r2SCAN + T-matrix and Boltzmann transport gives Y on C's site in 4H-SiC in P63mc (4H polytype, quasi-cubic (k) C site, charge +2, 1 unpaired electron, Y relaxed off the site, no free-carrier scattering, 1e20 defects/cm³) (remark: this method missed its lab check on dopants that give free carriers; the defect's scattering is probably a little low; leaves out scattering by the defect's spin or reorientation) a lattice thermal conductivity perpendicular to the c axis at 300 K of 113 W/(m·K) and a phonon thermal conductivity parallel to the c-axis at T = 300 K of 109 W/(m·K).